| Formula | Space group | Case | Theory | Calculated bandgap energy [eV] |
|---|---|---|---|---|
| trigonal MgCd | P3m1 | +1.5% equibiaxial strain in (0001) | WC | 0.0 |